Computed values

Crystal; System; Method; Remark; Vertical 0 → +1 transition level above the valence band maximum of monolayer WSe2 [eV]; Lattice relaxation energy following the vertical 0 → +1 transition [eV]; ΔQ = (Σ mi ΔR_i²)^½ between charge states +1 and 0 [amu^½ Å]
V_O near the a-Al2O3/1L-WSe2 interface; layer: amorphous Al2O3, distance from interface 2: 3.8 Å, bonded atoms: 3 Al; HSE06+D3(BJ); "one site in one model; a metastable level; a nearby site is lower; a lower state of another sort isn't counted; this method missed its lab check"; -0.21; 1.55; 3.9